Simulation summary

According to r²SCAN on r²SCAN+rVV10 geometries, a free-standing (101) film of 6 cation layers cut from tetragonal (P42/nmc) ZrO2 (indexed on a 3.6 × 3.6 × 5.2 Å cell, bare, doped with 1 Ca for Zr and 1 O vacancy per 45 Å² cell, dopants in the outermost cation layer) (remark: not checked against measurements) has a solution energy (taking up rock-salt CaO and giving off monoclinic ZrO2) of -1.374 eV per Ca and a change on doping in the vacuum-level step (face near the dopants minus far face) of -0.53 eV.

According to r²SCAN on r²SCAN+rVV10 geometries, an m-HfO$_{2}$ (001) slab in vacuum (P21/c, 6 cation layers) (Ca-doped on Hf sites in a 2×1 cell, 1 Ca and 1 O vacancy per 53 Å² cell, bare, dopants in the middle layers) (remark: not checked against measurements) has a solution energy (taking up rock-salt CaO and giving off monoclinic HfO2) of 1.694 eV per Ca and a magnitude of the change on doping in the vacuum-level step of 0.28 eV.

According to one-shot HSE06 on r²SCAN+rVV10 orbitals and geometries, a free-standing (10-10) film of 6 cation layers cut from wurtzite (P63mc) ZnO (2×1 cell, bare, doped with 1 Ca for Zn per 34 Å² cell, dopants in the outermost cation layer) (remark: not checked against measurements) has a solution energy (taking up rock-salt CaO and giving off wurtzite ZnO) of 0.126 eV per Ca.

At the LDA on r²SCAN+rVV10 geometries level, a substrate-free Hf$_{0.5}$Zr$_{0.5}$O$_{2}$ film with a thickness of 6 cation layers, cut parallel to the (001) plane of the polar Pca21 crystal (polar c axis, alternate Hf and Zr layers, 1 × 2 in-plane cell, OH⁻/H⁺ passivation (2 of each, OH⁻ on the positive face, H⁺ on the negative face), 1 Ca-for-Hf substitution and 1 O vacancy per 53 Å² cell, dopants in the outermost cation plane at the negative face) (remark: not checked against measurements) shows a solution energy (taking up rock-salt CaO and giving off monoclinic HfO2) of -1.068 eV per Ca.